DFT results

Crystal  Symmetry  Theory  Remark  Result
triclinic Mn$_{7}$O$_{12}$  P$\bar{1}$  r²SCAN+U  -  largest atomic magnetic moment 4.10 Bohr magnetons; magnetization 1.41 T
orthorhombic KCu$_{2}$O$_{2}$  Cmcm  HSE06  -  largest atomic magnetic moment 0.68 Bohr magnetons; magnetization 0.00 T; min(E$_{non}$-FM) − E$_{FM}$ 0.0 meV per magnetic atom
monoclinic CaTcSiO$_{5}$  C2/c  r²SCAN  -  largest atomic magnetic moment 1.49 Bohr magnetons; magnetization 0.00 T; min(E$_{non}$-FM) − E$_{FM}$ -172 meV per magnetic atom
K2TcI6  P21/c  r²SCAN  -  largest atomic magnetic moment 2.39 Bohr magnetons; magnetization 0.00 T; min(E$_{non}$-FM) − E$_{FM}$ -7 meV per magnetic atom
orthorhombic TlVCl$_{2}$F  Cmcm  r²SCAN+rVV10  -  largest atomic magnetic moment 2.08 Bohr magnetons; magnetization 0.00 T; min(E$_{non}$-FM) − E$_{FM}$ -161 meV per magnetic atom
RbKMnCl5  P4/mmm  r²SCAN+U  -  largest atomic magnetic moment 3.77 Bohr magnetons; magnetization 0.00 T; min(E$_{non}$-FM) − E$_{FM}$ -58 meV per magnetic atom
cubic Cs$_{2}$CdNiF$_{6}$  Fm$\bar{3}$m  r²SCAN+U  -  largest atomic magnetic moment 1.76 Bohr magnetons; magnetization 0.00 T; min(E$_{non}$-FM) − E$_{FM}$ -3 meV per magnetic atom
EuSe3  P-421m  r²SCAN+rVV10  the magnetic order is undecided  largest atomic magnetic moment 6.85 Bohr magnetons; magnetization 0.83 T; absolute DOS spin polarization at E$_{F}$ 60 %; min(E$_{non}$-FM) − E$_{FM}$ 1 meV per magnetic atom
monoclinic NaFeRhO$_{4}$  Pc  r²SCAN+U  -  largest atomic magnetic moment 3.91 Bohr magnetons; magnetization 0.00 T; min(E$_{non}$-FM) − E$_{FM}$ -20.2 meV per magnetic atom
cubic Ti$_{2}$FeIr  Fm$\bar{3}$m  r²SCAN  -  largest atomic magnetic moment 1.97 Bohr magnetons; magnetization 0.18 T; absolute DOS spin polarization at E$_{F}$ 52 %; min(E$_{non}$-FM) − E$_{FM}$ 38 meV per magnetic atom
perovskite CdVO$_{3}$  -  r²SCAN  -  largest atomic magnetic moment 0.84 Bohr magnetons; magnetization 0.22 T; absolute DOS spin polarization at E$_{F}$ 100 %; min(E$_{non}$-FM) − E$_{FM}$ 4 meV per magnetic atom
rhombohedral Rb$_{3}$W$_{2}$F$_{9}$  R3m  r²SCAN+U  -  largest atomic magnetic moment 1.20 Bohr magnetons; magnetization 0.00 T; min(E$_{non}$-FM) − E$_{FM}$ -232 meV per magnetic atom